Simulation summary

scalar-relativistic r²SCAN predicts that the zinc–antimony neutral-atom pair in isolation (lowest electronic state found, the interaction energy over the bare nuclei's repulsion) (remark: not checked against measurements) has a screening function (1.3 Å apart) of 0.00251, a screening function (1.4 Å apart) of 0.00175, a screening function (1.5 Å apart) of 0.00122, a screening function (1.6 Å apart) of 0.000840, a screening function (1.8 Å apart) of 0.000374 and a screening function (2 Å apart) of 0.000141.

CCSD(T)//ωB97X-D3(BJ) gives the gas-phase ion-pair dissociation e⁻ + SbFBr → SbBr⁺ + F⁻ + e⁻ (remark: not checked against measurements) a thermochemical threshold energy at 0 K of 9.19 eV.

RPBE//rev-vdW-DF2 predicts that Ti(CH₃)I₃ on Al-terminated γ-TiAl(110) (remark: the same calculation in rev-vdW-DF2 missed its lab check) has a formation energy (against Ti(s), CH4(g), HI(g) and H2(g)) of -3.64 eV.

r²SCAN+rVV10 gives Ga/Ta(110) surface alloy with 0.25 ML Ga in the top layer (remark: the added element's arrangement is assumed) a d-band centre of top-layer Ta relative to the Fermi level of 1.15 eV.

optB88-vdW//rev-vdW-DF2 predicts that monoclinic niobium tetrabromide (NbBr₄) (C2/m) (remark: not checked against measurements) has a harmonic enthalpy of formation at 298 K (from solid Nb and Br2 gas at 1 bar) of -1.228 eV/atom.

r²SCAN ΔSCF on r²SCAN+rVV10 geometries gives a C atom (bonded to 3 F and C) of intact adsorbed CF3COOH on pristine RuAl (110) facet (coverage 1.00 per nm²) (remark: its lab check passed, but had no case like this) a core-level C 1s binding energy (from the Fermi level, calibrated to one measured line) of 291.74 eV.

CCSD(T)//ωB97X-D3(BJ) gives the gas-phase dissociative ionization e⁻ + GaMe2(SMe) → GaMe(SMe)⁺ + CH3 + 2 e⁻ (remark: not checked against measurements) a thermochemical threshold energy at 0 K of 9.64 eV.

HSE06 on r²SCAN geometries predicts that an O atom (bonded to 1 In, 1 Ga and 1 Zn; 3.20 Å from the defect) at interstitial H (charge -1; as H on metal; nearest metals Ga at 1.6 Å, In at 2.7 Å, Ga at 2.7 Å, Ga at 2.9 Å and Zn at 2.9 Å) in InGaZnO₄ (amorphous, low density, 5.24 g/cm³) (remark: such values missed their lab check; a learned potential made the glass; usually not the lowest form at this charge) has a quadrupole coupling C_Q of ¹⁷O of 5.78 MHz.

LAK on r²SCAN geometries gives a Zn atom (bonded to 4 O at 1.96 to 2.03 Å) in amorphous InGaZnO_x (In/Ga/Zn molar ratio 1/3/6) (defect-free, quenched sample 3) (remark: such values missed their lab check; a learned potential made the glass) a quadrupole coupling C_Q of ⁶⁷Zn of 19.7 MHz.

DD-PBE0 on HSE06 geometries gives a substitutional As impurity at the N site in wurtzite gallium(III) nitride (P6₃mc) (charge +1, spin 1/2, about C1 symmetry, nucleus: As with 4 Ga at 2.28 to 2.36 Å, part of the defect and with the most spin) (remark: the isotropic part lacks core polarization) an isotropic ⁷⁵As hyperfine coupling a of -41.2 MHz and an axial ⁷⁵As hyperfine coupling b (A∥ = a + 2b) of 159 MHz.

harmonic transition-state theory on optB88-vdW//rev-vdW-DF2 predicts that CH₃F(a) → CH₃(a) + F(a) on the Si-terminated (10-12) face of NbSi₂ (remark: the same calculation in rev-vdW-DF2 missed its lab check on barriers; a structure isn't fully relaxed) has a log10 of the forward rate constant in s⁻¹ (200 °C) of 6.2, a log10 of the forward rate constant in s⁻¹ (300 °C) of 7.5, a log10 of the forward rate constant in s⁻¹ (400 °C) of 8.4, a log10 of the backward rate constant in s⁻¹ (300 °C, per site at unit coverages) of -10.8 and a log10 of the reaction probability per collision from the gas (300 °C) of -5.3.

RPBE predicts that a Cu adatom on bare NiAl(110) (remark: the same calculation in r2SCAN+rVV10 missed its lab check on metal adatoms) has an adsorption energy from the free atom (negative if bound) of -2.587 eV.

PBE0-D3(BJ)//ωB97X-D3(BJ) predicts that the gas-phase dissociative electron attachment e⁻ + CHClBr → CClBr + H⁻ (remark: not checked against measurements) has a thermochemical threshold energy at 0 K of 3.22 eV.

DD-PBE0 on HSE06 geometries gives vanadium (V, which isn't a vacancy) on Si's site in diamond cubic Si (Fd-3m) (charge -1, spin 1, about Td symmetry, nucleus: Si with 3 Si at 2.34 Å and 1 V at 2.45 Å, 2.45 Å from the atom with the most spin, mean of 4 alike) a net spin on the atom (in its Voronoi cell) of -0.020 electrons.

rev-vdW-DF2 gives N(CH3)2 adsorbed on N-terminated ε-TaN(10-11) a net Bader charge on the adsorbate of -0.46 e, a work function change on adsorption (one adsorbate per 1.12 nm²) of -0.34 eV and a highest harmonic wavenumber of the adsorbate of 3040 cm-1.

r²SCAN predicts that H in an interstitial position complexed with a substitutional Cl impurity at the S site in molybdenite (molybdenum(IV) sulfide) (P6₃/mmc) (2H polytype, at the measured lattice, charge 0, Cs symmetry, atom: the defect's H, with 1 Mo and 1 Cl as neighbours) has a single-atom (Einstein) wavenumber (stiffest axis, with all other atoms held) of 2124 cm-1, a single-atom (Einstein) wavenumber (middle axis, with all other atoms held) of 721 cm-1 and a single-atom (Einstein) wavenumber (softest axis, with all other atoms held) of 613 cm-1.